Calculated properties

At the RPBE on rescaled r2SCAN geometries level, a chlorine interstitial in niobium trialuminide (space group I4/mmm) (another low-energy configuration, Cl with 5 Al and 1 Nb neighbors and 1.43 Å from the closest Al site of the perfect crystal, host Al pushed off-site) (remark: not checked against measurements) shows an energy relative to the most stable r2SCAN site (Cl with 5 Al and 1 Nb neighbors) excluding zero-point energy of 0.02 eV.
According to RPBE//rev-vdW-DF2, the reaction 5 Ti(N(CH3)2)4(g) + 3 SiH3CH3(g) → Ti5Si3(s) + 20 CH3NCH2(g) + 13 H2(g) + 3 CH4(g) (remark: this method missed its lab check, putting depositions too far uphill) has a reaction energy (electronic) of 20.72 eV, a Gibbs free energy of reaction at 200 °C and 1 bar partial pressure of each gas of -0.83 eV, a Gibbs free energy of reaction at 300 °C and 1 bar partial pressure of each gas of -4.62 eV and a Gibbs free energy of reaction at 400 °C and 1 bar partial pressure of each gas of -8.44 eV.
At the rev-vdW-DF2 level, an ordered monolayer of the aminosilane C16H21NSi (O-H* + R-SiMe2(NMe2) → O-SiMe2R* + HNMe2, R = biphenyl-4-yl) on 4H-SiC(0001) surface with 1 ML OH (one per outermost Si atom) (1-molecule cell, 2.44 molecules/nm²) (remark: on the hexagonally stacked one of this polytype's two terraces) shows a mean number of adsorbate–substrate bonds of 1 per molecule and a d(Si_mol–O_surf) of 1.69 Å.
According to optB86b-vdW on r2SCAN geometries, Al migration by the vacancy mechanism in NiSi2 (space group Fm-3m) (on Si's site, paired with a vacancy of Si) (remark: the same calculation in r2SCAN missed its lab check; an upper bound) has an E<sub>a</sub> for diffusion at constant c<sub>v</sub> of 1.29 eV.
According to DD-PBE0 on HSE06 geometries, a complex of a boron substitutional on aluminum and a zirconium substitutional on aluminum in wurtzite aluminium nitride (space group P6<sub>3</sub>mc) (charge 0, spin 1/2, about C1 symmetry, nucleus: Zr with 5 N at 2.08 to 2.77 Å, part of the defect and with the most spin) (remark: not checked against measurements) has a quadrupolar coupling constant of ⁹¹Zr of -24.1 MHz.
According to HSE06 hybrid DFT, an O vacancy near the polar 4H-SiC/SiO<sub>2</sub> interfaces (model 3) (5.3 Å inside the amorphous SiO<sub>2</sub> layer from interface 1, which it forms with the Si face ((0001)) of 4H-SiC, at a site with 2 bonds to Si) (remark: one site in one model; shallow levels aren't counted) has a favored charge state with the Fermi energy at the 4H-SiC VBM of 2 e and a thermodynamically stable charge state with the Fermi level at the 4H-SiC CBM of 0.00 e.
According to HSE06 on r2SCAN geometries, an In atom (bonded to 6 O; to 5 O without the defect; 2.59 Å from the defect) at interstitial H (charge -1; as a hydroxyl; nearest metals Ga at 2.4 Å, In at 2.6 Å, Ga at 2.8 Å, In at 3.0 Å and In at 3.1 Å) in amorphous In-Ga mixed oxide with a molar In-to-Ga ratio of 2:1 (remark: such values missed their lab check, which had only other elements; a learned potential made the glass; metals trap two of the electrons, and in HSE06 such forms are almost never as stable as charge +1; the sign means little, as η is near 1) has a nuclear quadrupole interaction constant C_Q(¹¹⁵In) of 179 MHz.
According to DD-PBE0 on HSE06 geometries, Al on Si's site next to Se on Si's site in diamond cubic Si (space group Fd-3m) (charge 0, spin 1/2, about C3v symmetry, nucleus: Se with 3 Si at 2.50 to 2.51 Å and 1 Al at 2.55 Å, part of the defect, 2.5 Å from the atom with the most spin) (remark: probably depends on the cell's size) has a N↑ − N↓ in the atom's Voronoi cell of 0.039 electrons.